Calculations on cubic Nb<sub>2</sub>MnRu [#225] with r2SCAN meta-GGA yield a permittivity at 633 nm (ε1) of -4.7 and a permittivity at 633 nm (ε2) of 40.